DFT results

Compound; Case; Functional; Remark; Increase in infrared intensity per cell (equivalent single line of the same height) [km/mol]
Ge(111) with 100% of its topmost atoms present as Ge–H (one H each); "gain peak (mostly the Ge-H stretch of GeH bonded to three Ge; the lower in wavenumber of 2 such) in the infrared difference spectrum (after less before, reacting groups only, field normal to the surface, 20 cm-1 line width) of the step Ge-H* + SiMe3(NMe2) → Ge-SiMe3* + HNMe2, supercell cross-section 1.2 nm²"; r²SCAN+rVV10; "not checked against measurements; the product may have lower forms"; 40